Calculated properties

Cs2GeI2Br2 (space group I4/mmm)
functional: r2SCAN+rVV10
calculated lowest direct energy gap with spin–orbit effects: 1.30 eV

TiPTe (space group Immm)
functional: r2SCAN meta-GGA
L* value: 74
redness (a*): 1
CIELAB b*: -4
chroma (C*$_{ab}$): 4